We ran PET-OMat-S (machine-learned potential) on MoCr8 (space group I4/mmm, #139) and found that its lowest q = 0 optical phonon frequency ν_opt (minus sign if imaginary) is 157.9 cm⁻¹.
We ran DFT (PBEsol) on VCr5 (space group Cmmm, #65) and found that its lowest q = 0 optical phonon frequency ν_opt (minus sign if imaginary) is 186.6 cm⁻¹.
We ran DFT (PBEsol) on wolframite-type GaTaO4 (space group P2/c, #13) and found that its lowest q = 0 optical phonon frequency ν_opt (minus sign if imaginary) is 113.3 cm⁻¹.
We ran PET-MAD-S 1.6 (machine-learned potential) on Ra2ZrO4 (space group I4/mmm) and found that its lowest q = 0 optical phonon frequency ν_opt (minus sign if imaginary) is 68.20 cm⁻¹.
When HfPtNiZn (space group I-4m2, #119) is calculated with PET-OMat-S (machine-learned potential), the lowest q = 0 optical phonon frequency ν_opt (minus sign if imaginary) is 124.6 cm⁻¹.
We ran EAM (force field) on Pd6Au5Ag (space group P2/m, #10) and found that its lowest q = 0 optical phonon frequency ν_opt (minus sign if imaginary) is 55.89 cm⁻¹.
We ran DFT (PBEsol) on Ti8Ta (space group I4/mmm, #139) and found that its lowest q = 0 optical phonon frequency ν_opt (minus sign if imaginary) is 104.1 cm⁻¹.
When Mg2ScZn (space group P4mm, #99) is calculated with DFT (PBEsol), the lowest q = 0 optical phonon frequency ν_opt (minus sign if imaginary) is 137.1 cm⁻¹.
We ran rVV10 on ZrSn2S6 (space group P-31m, #162) and found that its lowest q = 0 optical phonon frequency ν_opt (minus sign if imaginary) is -49.12 cm⁻¹.
We ran DFT (PBEsol) on Rb2WF4Cl2 (space group C2/m) and found that its lowest q = 0 optical phonon frequency ν_opt (minus sign if imaginary) is 31.28 cm⁻¹.
When Hf2VN3 (space group P-3m1) is calculated with SevenNet-l3i5 (machine-learned potential), the lowest q = 0 optical phonon frequency ν_opt (minus sign if imaginary) is -56.73 cm⁻¹.
We ran PET-MAD-S 1.6 (machine-learned potential) on BaMgAu2Ga (space group I-4m2) (remark: doubtful: it relaxed to a cell whose proportions differ from the given one's by over 8%) and found that its lowest q = 0 optical phonon frequency ν_opt (minus sign if imaginary) is 63.76 cm⁻¹.